DFT results

Formula, Space group, Case, Functional, Remark, Result
ZrFe2, I4_1/amd, "Ti substituting for Zr (TiZr), -1.5% (001) epitaxial strain, dopant fraction 1/8", r²SCAN, doubtful, density of states within about 0.4 eV of the Fermi level 0.604 states/eV per atom; spin polarisation near the Fermi level -10.60 %; net spin moment of the cell 26.09 μB; largest spin moment on one atom 2.221 μB
CrB-type YSi, -, -, BLYP, -, density of states within about 0.4 eV of the Fermi level 0.574 states/eV per atom
NiAs-type AlAs, P6_3/mmc, "S substituting for As (SAs), dopant: S, 8.33%", revTPSS, -, density of states within about 0.4 eV of the Fermi level 0.137 states/eV per atom
LaPt2Zn4, P4_2/mnm, -, MS-B86bl, -, density of states within about 0.4 eV of the Fermi level 0.387 states/eV per atom
HfTi9Ge6, P312, -, AM05, -, density of states within about 0.4 eV of the Fermi level 0.775 states/eV per atom
LaYRu2Zn, Imm2, -, PBEsol, -, density of states within about 0.4 eV of the Fermi level 0.795 states/eV per atom
Ti5TaRu6, Immm, "neutral Ta antisite on the Ru site (TaRu) (next to 2 Ta and 6 Ti), 24 atoms per supercell", HSE06, "doubtful: the average over energy may be far from the value at the Fermi level itself, and can even change the other way", density of states within about 0.4 eV of the Fermi level 0.240 states/eV per atom
SnSi5CGe5, Cm, -, PBEsol, doubtful: it relaxed to a cell whose proportions differ from the given one's by over 8%, density of states within about 0.4 eV of the Fermi level 0.107 states/eV per atom
La4AsTe3, I4/mmm, -, HSE06, -, density of states within about 0.4 eV of the Fermi level 0.429 states/eV per atom; shear modulus (Hill average) 30.61 GPa; Young's modulus (Hill average) 78.72 GPa; elastic constant C11 155.1 GPa; elastic constant C12 17.04 GPa; elastic constant C13 15.63 GPa
MgMoRh2, P4/mmm, -, rev-vdW-DF2, -, density of states within about 0.4 eV of the Fermi level 0.653 states/eV per atom
LaRh4Ge2, P42/mnm, "neutral La vacancy, 28-atom cell", HSE06, -, density of states within about 0.4 eV of the Fermi level 0.415 states/eV per atom
alpha-ThSi2-type LaGe2, -, "Al substituting for Ge (AlGe), 1/20 substitution", PBEsol, -, density of states within about 0.4 eV of the Fermi level 0.456 states/eV per atom
HfTiV2Mo8, Pmm2, -, r²SCAN, -, density of states within about 0.4 eV of the Fermi level 0.891 states/eV per atom; energy of mixing from TiV3Mo8 and Hf3TiMo8 in the P-4m2 structure 11.22 meV/atom
TaPd2, Immm, "Mn substituting for Pd, 1 in 18", PBEsol, -, density of states within about 0.4 eV of the Fermi level 0.638 states/eV per atom; spin polarisation near the Fermi level -8.32 %; net spin moment of the cell 3.243 μB; largest spin moment on one atom 3.148 μB
AgCd2GaO4, I-42m, "N substituting for O, 1 in 16", WC, -, density of states within about 0.4 eV of the Fermi level 0.267 states/eV per atom
Ti3Zn2O, P4_132, -, WC, -, density of states within about 0.4 eV of the Fermi level 0.832 states/eV per atom